Experiment gives LiFeSO4F (triclinic, P-1) a density of 3.23 g/cm³.
Task: estimate the r²SCAN+U result for LiFeSO4F in C2/c.
Answer: density 3.32 g/cm³ and energy above competing phases 9 meV/atom